First-principles data

Ca<sub>4</sub>Al<sub>2</sub>Si<sub>2</sub>O<sub>11</sub> (C2, monoclinic) was studied in DD-r²SCANH, where its calculated bandgap equals 8.31 eV.